DFT results

At the RPBE//r2SCAN+rVV10 level, the reaction Hf(CH3)2* + F* + CH4(g) → Hf(CH3)3* + HF(g) at the added Hf atom (originally bonded to 6 F) on HfF4(100) slab with one more HfF4 unit (A = 1.52 nm² per surface cell) (remark: not checked against measurements) shows a reaction energy of the ligand's uptake of 1.29 eV.